Relaxed structures from a DFT study of the Se vacancy at the Zn core of the 30° Shockley partial in ZnSe (F-43m)

They can include metastable forms and reference structures, such as a clean host or a free molecule. Learned potentials proposed many of the starting structures, and made any amorphous part.

The defect in the perfect supercell (Se287Zn288, charge -2), relaxed in r2SCAN:
575
Lattice="20.8208 -19.63 0 20.8208 19.63 0 0 0 16.0279" pbc="T T T"
Se 23.127 -13.913 0
Zn 25.44 -13.093 0.004
Se 25.435 -10.644 0.009
Zn 20.819 -9.815 0.002
Zn 27.754 -9.823 0.013
Se 20.821 -7.36 0.005
Se 27.724 -7.384 0.023
Zn 16.195 -6.542 0.001
Zn 23.142 -6.542 0.007
Se 16.198 -4.087 0.003
Se 23.15 -4.088 0.007
Se 30.081 -4.117 0.018
Zn 11.565 -3.271 -0.001
Zn 18.516 -3.269 0.006
Zn 25.485 -3.282 -0.001
Se 11.567 -0.817 0.001
Se 18.512 -0.815 0.007
Se 25.461 -0.824 0.003
Zn 13.882 0.005 0.005
Zn 20.832 0.001 0.007
Se 6.936 2.449 0
Se 13.881 2.456 0.007
Se 20.823 2.455 0.007
Zn 9.25 3.273 0.005
Zn 16.194 3.285 0.008
Zn 23.142 3.268 0.002
Se 9.25 5.72 0.008
Se 16.188 5.734 0.008
Se 23.134 5.724 0.001
Zn 11.564 6.554 0.015
Zn 18.5 6.558 0.007
Se 11.562 8.989 0.018
Se 18.497 9.006 0.004
Zn 13.877 9.833 0.027
Se 13.867 12.247 0.041
Zn 35.831 -3.319 1.899
Zn 31.316 -0.133 1.861
Se 19.594 15.552 1.927
Zn 19.648 -16.37 1.991
Se 19.657 -13.91 1.997
Se 26.601 -13.91 2.008
Zn 15.03 -13.1 1.992
Zn 21.969 -13.092 2.002
Se 15.034 -10.638 1.998
Se 21.971 -10.637 2.007
Se 28.917 -10.638 2.016
Zn 17.347 -9.818 2.001
Zn 24.288 -9.817 2.011
Zn 31.235 -9.794 2.015
Se 10.408 -7.363 1.997
Se 17.35 -7.361 2.005
Se 24.28 -7.365 2.018
Se 31.234 -7.36 2.012
Zn 12.721 -6.544 2.001
Zn 19.667 -6.542 2.008
Zn 26.601 -6.545 2.022
Zn 33.583 -6.547 2.047
Se 5.777 -4.093 1.991
Se 12.725 -4.089 2.003
Se 19.671 -4.087 2.01
Se 26.607 -4.095 2.02
Se 33.531 -4.116 1.996
Zn 8.088 -3.274 1.997
Zn 15.041 -3.27 2.007
Zn 21.994 -3.274 2.01
Zn 28.947 -3.293 1.993
Se 1.143 -0.824 1.988
Se 8.094 -0.82 2
Se 15.04 -0.816 2.009
Se 21.985 -0.818 2.011
Se 28.944 -0.835 1.991
Se 35.84 -0.839 1.964
Zn 3.452 -0.009 1.994
Zn 10.407 0 2.005
Zn 17.356 0.005 2.011
Zn 24.31 -0.009 2.006
Zn 38.134 -0.021 1.972
Se 3.464 2.447 1.999
Se 24.295 2.449 2.006
Se 31.247 2.373 1.966
Se 38.162 2.445 1.987
Se 10.409 2.451 2.009
Se 17.35 2.458 2.013
Zn 33.537 3.242 1.975
Zn 5.776 3.269 2.003
Zn 12.723 3.276 2.013
Zn 19.666 3.277 2.011
Zn 26.618 3.256 1.993
Se 12.723 5.722 2.017
Se 19.66 5.729 2.01
Se 26.605 5.717 1.998
Se 33.54 5.71 1.991
Zn 8.096 6.547 2.011
Zn 15.038 6.548 2.023
Zn 21.974 6.546 2.004
Zn 28.922 6.528 1.992
Se 15.034 8.988 2.032
Se 21.971 8.999 2
Se 28.916 8.989 1.995
Zn 17.331 9.844 2.002
Zn 24.283 9.813 1.996
Zn 31.228 9.809 1.996
Se 17.327 12.291 1.981
Se 24.283 12.267 1.991
Zn 19.63 13.102 1.987
Zn 26.594 13.082 1.993
Zn 21.912 16.349 1.967
Se 37.001 -4.088 3.947
Se 20.815 -17.179 3.996
Zn 23.125 -16.362 4.002
Se 16.19 -13.91 3.997
Se 23.131 -13.907 4.006
Zn 18.501 -13.093 4.001
Zn 25.446 -13.085 4.01
Se 11.564 -10.639 3.998
Se 18.504 -10.635 4.005
Se 25.447 -10.634 4.014
Zn 13.877 -9.82 4
Zn 20.818 -9.816 4.01
Zn 27.766 -9.809 4.017
Se 13.88 -7.362 4.004
Se 20.818 -7.361 4.014
Se 27.765 -7.362 4.023
Zn 9.247 -6.546 3.999
Zn 16.195 -6.543 4.008
Zn 23.137 -6.543 4.021
Zn 30.094 -6.544 4.01
Se 9.251 -4.09 4.001
Se 16.2 -4.087 4.011
Se 23.139 -4.089 4.02
Se 30.075 -4.094 4.025
Zn 4.603 -3.276 3.988
Zn 11.565 -3.271 4.005
Zn 18.519 -3.268 4.016
Zn 25.464 -3.278 4.02
Zn 32.405 -3.293 3.979
Se 4.62 -0.821 3.997
Se 11.567 -0.818 4.009
Se 18.512 -0.813 4.017
Se 25.464 -0.821 4.011
Se 32.389 -0.833 3.971
Se 39.316 -0.821 3.982
Zn 6.932 -0.002 4.003
Zn 13.882 0.004 4.013
Zn 20.832 0 4.016
Zn 27.797 -0.02 3.991
Zn 34.703 -0.031 3.967
Zn 41.621 -0.008 3.991
Se 27.77 2.441 3.997
Se 34.698 2.44 3.986
Se 6.938 2.451 4.007
Se 13.881 2.454 4.017
Se 20.822 2.456 4.015
Zn 30.101 3.223 3.962
Zn 9.251 3.275 4.011
Zn 16.196 3.277 4.02
Zn 23.142 3.268 4.01
Zn 37.004 3.257 3.99
Se 9.252 5.724 4.016
Se 16.193 5.725 4.029
Se 23.131 5.724 4.008
Se 30.079 5.696 3.987
Zn 25.448 6.536 4.001
Zn 32.386 6.529 3.992
Zn 11.567 6.552 4.019
Zn 18.503 6.557 4.014
Se 11.565 8.996 4.024
Se 18.497 9.007 4.008
Se 25.443 8.993 4.001
Zn 13.883 9.814 4.037
Zn 20.808 9.824 4.002
Zn 27.756 9.809 3.997
Se 20.807 12.276 3.99
Se 27.755 12.265 3.997
Zn 16.186 13.094 4
Zn 23.116 13.088 3.993
Se 23.11 15.542 3.971
Zn 18.483 16.348 3.966
Se 13.886 12.251 4.066
Zn 19.656 -16.363 6.001
Se 19.663 -13.904 6.005
Se 26.605 -13.903 6.014
Zn 15.034 -13.093 6.001
Zn 21.975 -13.086 6.01
Se 15.036 -10.632 6.005
Se 21.978 -10.631 6.013
Se 28.92 -10.629 6.023
Zn 17.35 -9.815 6.009
Zn 24.296 -9.81 6.018
Zn 31.24 -9.802 6.03
Se 10.407 -7.361 6.003
Se 17.352 -7.358 6.012
Se 24.297 -7.358 6.022
Se 31.233 -7.357 6.032
Zn 12.721 -6.543 6.006
Zn 19.668 -6.539 6.018
Zn 26.623 -6.542 6.029
Se 5.774 -4.091 5.993
Se 12.724 -4.088 6.009
Se 19.676 -4.084 6.021
Se 26.615 -4.09 6.029
Se 33.545 -4.089 6.006
Zn 8.087 -3.273 6.002
Zn 15.04 -3.268 6.013
Zn 22.001 -3.271 6.031
Zn 28.944 -3.284 6.037
Zn 35.855 -3.28 5.96
Se 1.152 -0.817 5.995
Se 8.095 -0.818 6.007
Se 15.04 -0.814 6.017
Se 21.989 -0.816 6.02
Se 28.929 -0.825 6.01
Se 35.855 -0.82 5.988
Zn 3.461 -0.001 6.002
Zn 10.408 0.003 6.012
Zn 17.356 0.009 6.021
Zn 24.314 -0.009 6.017
Zn 31.253 -0.018 5.979
Zn 38.162 -0.012 5.99
Se 24.299 2.45 6.012
Se 31.235 2.446 5.99
Se 3.469 2.454 6.005
Se 10.41 2.455 6.016
Se 17.35 2.462 6.028
Se 38.168 2.451 5.996
Zn 5.781 3.275 6.01
Zn 12.723 3.281 6.02
Zn 19.667 3.28 6.019
Zn 26.622 3.256 6.005
Zn 33.55 3.256 5.99
Se 12.722 5.729 6.026
Se 19.659 5.733 6.02
Se 26.607 5.717 6.003
Se 33.544 5.721 5.997
Zn 21.974 6.549 6.012
Zn 28.924 6.526 5.989
Zn 8.099 6.553 6.019
Zn 15.037 6.553 6.034
Se 15.035 8.997 6.048
Se 21.968 9.002 6.009
Se 28.916 8.988 5.997
Zn 17.344 9.825 6.019
Zn 24.281 9.815 6.003
Zn 31.227 9.811 5.999
Se 17.346 12.272 6.011
Se 24.28 12.27 5.999
Zn 19.652 13.09 6.001
Zn 26.593 13.084 6
Se 19.663 15.543 5.973
Zn 21.967 16.356 5.986
Zn 33.553 -6.536 6.06
Se 20.822 -17.174 8.004
Zn 23.131 -16.356 8.009
Se 16.194 -13.902 8.004
Se 23.137 -13.901 8.013
Zn 18.506 -13.086 8.009
Zn 25.451 -13.079 8.019
Se 11.565 -10.628 8.003
Se 18.51 -10.628 8.012
Se 25.453 -10.627 8.022
Zn 13.879 -9.814 8.007
Zn 20.826 -9.81 8.017
Zn 27.772 -9.801 8.03
Se 13.88 -7.357 8.01
Se 20.829 -7.354 8.02
Se 27.774 -7.353 8.033
Zn 9.248 -6.544 8.006
Zn 16.195 -6.539 8.015
Zn 23.15 -6.536 8.027
Se 9.249 -4.089 8.007
Se 16.198 -4.084 8.017
Se 23.168 -4.083 8.034
Se 30.091 -4.085 8.046
Se 37.031 -4.088 7.955
Zn 4.62 -3.273 8.001
Zn 11.564 -3.269 8.012
Zn 18.516 -3.267 8.022
Zn 32.414 -3.279 8.031
Se 4.626 -0.817 8.005
Se 11.568 -0.815 8.015
Se 18.514 -0.812 8.023
Se 25.464 -0.821 8.024
Se 32.392 -0.815 7.993
Se 39.327 -0.814 7.996
Zn 6.937 0.003 8.01
Zn 13.882 0.008 8.02
Zn 20.834 0.004 8.023
Zn 27.793 -0.024 8.028
Zn 34.708 -0.017 8.008
Zn 41.632 -0.002 8.001
Se 27.77 2.441 8.011
Se 6.941 2.456 8.014
Se 13.882 2.46 8.024
Se 20.825 2.458 8.021
Se 34.703 2.453 7.997
Zn 9.254 3.282 8.019
Zn 16.192 3.295 8.033
Zn 23.145 3.27 8.016
Zn 30.085 3.263 7.997
Zn 37.011 3.265 8.002
Se 9.255 5.731 8.024
Se 16.184 5.747 8.05
Se 23.135 5.726 8.014
Se 30.075 5.725 7.999
Zn 25.453 6.538 8.008
Zn 32.388 6.542 7.998
Zn 11.568 6.565 8.029
Zn 18.501 6.558 8.027
Se 11.567 9.008 8.038
Se 18.495 9.007 8.031
Se 25.445 8.995 8.006
Zn 20.806 9.823 8.016
Zn 27.759 9.807 8.002
Se 20.806 12.275 8.013
Se 27.756 12.265 8.003
Zn 16.185 13.093 8.021
Zn 23.117 13.087 8.005
Se 23.132 15.542 7.993
Zn 18.508 16.358 7.984
Zn 30.105 -6.534 8.051
Zn 25.507 -3.278 8.059
Zn 13.883 9.841 8.055
Se 13.874 12.282 8.074
Zn 19.66 -16.359 10.009
Se 19.668 -13.899 10.012
Se 26.609 -13.899 10.022
Zn 15.037 -13.084 10.007
Zn 21.98 -13.08 10.017
Se 15.038 -10.624 10.01
Se 21.984 -10.625 10.02
Se 28.924 -10.622 10.033
Zn 17.352 -9.81 10.015
Zn 24.303 -9.802 10.027
Zn 31.238 -9.775 10.047
Se 10.408 -7.36 10.01
Se 17.354 -7.354 10.018
Se 24.308 -7.35 10.028
Zn 12.722 -6.541 10.014
Zn 19.671 -6.537 10.022
Zn 26.633 -6.525 10.044
Se 5.779 -4.09 10.008
Se 12.724 -4.086 10.016
Se 19.675 -4.083 10.024
Se 33.562 -4.066 10.016
Zn 8.09 -3.271 10.012
Zn 15.039 -3.267 10.02
Zn 21.998 -3.269 10.028
Zn 35.873 -3.304 9.973
Se 1.158 -0.816 10.003
Se 8.097 -0.816 10.014
Se 15.04 -0.813 10.023
Se 21.989 -0.814 10.026
Se 28.943 -0.833 10.028
Se 35.855 -0.819 10.007
Zn 3.465 0.001 10.009
Zn 10.41 0.007 10.019
Zn 17.356 0.008 10.025
Zn 24.314 -0.005 10.029
Zn 31.259 -0.01 10.021
Zn 38.151 -0.01 10.005
Se 3.473 2.457 10.013
Se 10.413 2.459 10.022
Se 17.353 2.461 10.029
Se 24.299 2.453 10.02
Se 31.236 2.461 9.998
Se 38.174 2.457 10.004
Zn 5.784 3.279 10.018
Zn 12.726 3.29 10.027
Zn 19.669 3.28 10.026
Zn 26.622 3.26 10.017
Zn 33.545 3.278 9.996
Se 12.725 5.739 10.032
Se 19.663 5.732 10.027
Se 26.608 5.721 10.012
Se 33.544 5.74 10.001
Zn 21.978 6.547 10.019
Zn 28.925 6.532 10.01
Zn 8.103 6.561 10.029
Se 21.973 9 10.017
Se 28.917 8.993 10.008
Zn 17.325 9.842 10.033
Zn 24.285 9.815 10.011
Zn 31.229 9.813 10.009
Se 17.319 12.285 10.042
Se 24.284 12.27 10.008
Zn 19.628 13.096 10.018
Zn 26.596 13.084 10.008
Se 19.665 15.547 9.992
Zn 21.967 16.357 9.999
Se 31.245 -7.339 10.055
Zn 33.578 -6.5 10.12
Se 26.692 -4.075 10.055
Zn 15.024 6.607 10.054
Se 15.003 9.059 10.093
Zn 29.077 -3.302 10.155
Se 20.823 -17.171 12.012
Zn 23.131 -16.355 12.016
Se 16.199 -13.887 12.01
Se 23.138 -13.899 12.02
Zn 18.51 -13.08 12.015
Zn 25.451 -13.074 12.025
Se 11.566 -10.631 12.013
Se 18.511 -10.623 12.018
Se 25.458 -10.622 12.028
Zn 13.879 -9.815 12.016
Zn 20.826 -9.808 12.023
Zn 27.779 -9.785 12.039
Se 13.88 -7.357 12.017
Se 20.827 -7.354 12.025
Se 27.79 -7.338 12.037
Zn 9.249 -6.544 12.014
Zn 16.196 -6.54 12.021
Zn 23.147 -6.537 12.029
Se 9.252 -4.089 12.016
Se 16.198 -4.085 12.023
Se 23.156 -4.083 12.029
Se 37.015 -4.066 11.987
Zn 4.612 -3.274 12.012
Zn 11.565 -3.269 12.02
Zn 18.517 -3.267 12.027
Zn 25.489 -3.28 12.033
Se 4.625 -0.818 12.014
Se 11.568 -0.815 12.022
Se 18.512 -0.813 12.028
Se 25.468 -0.819 12.028
Se 32.409 -0.798 11.998
Se 39.33 -0.811 12.002
Zn 6.936 0.003 12.018
Zn 13.882 0.008 12.026
Zn 20.832 0.002 12.029
Zn 27.804 -0.019 12.037
Zn 34.693 0.04 12.025
Zn 41.627 -0.001 12.005
Se 27.772 2.446 12.019
Se 6.943 2.456 12.021
Se 13.882 2.46 12.029
Se 20.825 2.457 12.028
Se 34.709 2.5 11.996
Zn 30.097 3.245 12.021
Zn 9.256 3.284 12.025
Zn 16.194 3.289 12.03
Zn 23.144 3.27 12.024
Zn 37.019 3.282 12.007
Se 9.26 5.733 12.03
Se 16.191 5.739 12.035
Se 23.135 5.726 12.022
Se 30.078 5.714 12.013
Zn 25.452 6.538 12.017
Zn 32.389 6.538 12.012
Zn 11.575 6.578 12.035
Zn 18.504 6.562 12.031
Se 11.573 9.02 12.043
Se 18.497 9.009 12.031
Se 25.446 8.995 12.014
Zn 20.806 9.824 12.02
Zn 27.759 9.81 12.013
Se 20.808 12.274 12.015
Se 27.758 12.267 12.012
Zn 16.099 13.13 12.036
Zn 23.116 13.089 12.011
Se 23.122 15.543 12.011
Zn 18.477 16.355 11.998
Zn 30.118 -6.462 12.08
Se 30.352 -4.04 12.105
Zn 13.841 10.004 12.102
Se 13.765 12.446 12.236
Zn 33.118 -3.221 12.383
Zn 35.213 -3.226 13.595
Zn 19.658 -16.356 14.015
Se 19.666 -13.897 14.019
Se 26.598 -13.912 14.028
Zn 15.034 -13.091 14.017
Zn 21.977 -13.083 14.024
Se 15.036 -10.63 14.019
Se 21.979 -10.629 14.027
Se 28.906 -10.646 14.04
Zn 17.35 -9.814 14.022
Zn 24.296 -9.809 14.03
Zn 31.222 -9.799 14.044
Se 10.409 -7.361 14.018
Se 17.352 -7.357 14.025
Se 24.294 -7.358 14.032
Zn 12.722 -6.543 14.021
Zn 19.669 -6.54 14.028
Zn 26.62 -6.536 14.033
Se 5.777 -4.091 14.016
Se 12.725 -4.088 14.023
Se 19.673 -4.085 14.03
Se 26.646 -4.087 14.028
Zn 8.089 -3.272 14.019
Zn 15.04 -3.268 14.027
Zn 21.997 -3.272 14.031
Zn 29.013 -3.32 14.004
Se 1.147 -0.821 14.011
Se 8.095 -0.818 14.022
Se 15.04 -0.815 14.029
Se 21.986 -0.816 14.032
Se 28.952 -0.839 14.024
Se 35.864 -0.791 13.99
Zn 31.311 -0.064 14.048
Zn 3.455 -0.006 14.016
Zn 10.408 0.004 14.026
Zn 17.355 0.007 14.032
Zn 24.312 -0.008 14.028
Zn 38.147 -0.001 14.004
Se 3.465 2.449 14.02
Se 31.242 2.422 14.02
Se 10.411 2.455 14.029
Se 17.351 2.46 14.033
Se 24.298 2.451 14.027
Se 38.176 2.467 14.008
Zn 5.776 3.269 14.024
Zn 12.724 3.285 14.032
Zn 19.667 3.279 14.031
Zn 26.621 3.259 14.023
Zn 33.544 3.259 14.015
Se 12.722 5.731 14.037
Se 19.662 5.731 14.032
Se 26.607 5.72 14.02
Se 33.543 5.726 14.015
Zn 8.091 6.544 14.032
Zn 21.976 6.547 14.025
Zn 28.924 6.53 14.017
Zn 15.03 6.578 14.033
Se 15.024 9.02 14.038
Se 21.972 9 14.022
Se 28.917 8.991 14.016
Zn 24.284 9.814 14.018
Zn 31.229 9.811 14.017
Zn 17.329 9.852 14.035
Se 17.319 12.29 14.025
Se 24.284 12.268 14.014
Zn 19.62 13.094 14.012
Zn 26.595 13.084 14.015
Se 19.634 15.544 14.01
Zn 21.938 16.353 14.014
Se 31.206 -7.385 14.058
Zn 33.309 -5.997 14.433
Zn 32.608 -4.024 15.644
Se 36.807 -4.042 15.812
Se 32.433 -1.088 15.943
Zn 18.311 16.329 15.948
Se 20.812 -17.188 16.018
Zn 23.12 -16.369 16.023
Se 16.187 -13.914 16.018
Zn 18.497 -13.094 16.022
Se 11.565 -10.635 16.021
Se 18.504 -10.634 16.026
Zn 13.878 -9.818 16.023
Se 13.88 -7.36 16.025
Zn 9.248 -6.546 16.021
Zn 30.037 -6.549 16.023
Se 9.252 -4.09 16.022
Zn 4.607 -3.276 16.018
Se 4.62 -0.822 16.02
Se 39.304 -0.834 16.004
Zn 34.636 -0.063 15.968
Zn 6.931 -0.003 16.025
Zn 27.796 -0.031 16.012
Zn 41.607 -0.021 16.012
Se 27.771 2.438 16.023
Se 34.69 2.424 16.01
Zn 30.096 3.242 16.016
Zn 36.993 3.247 16.009
Se 30.077 5.709 16.02
Zn 25.45 6.537 16.023
Zn 32.387 6.533 16.018
Se 25.445 8.994 16.021
Zn 20.806 9.825 16.025
Zn 27.758 9.808 16.019
Se 20.805 12.274 16.015
Se 27.758 12.265 16.018
Zn 23.112 13.084 16.015
Zn 16.125 13.164 16.016
Se 23.119 15.538 16.012
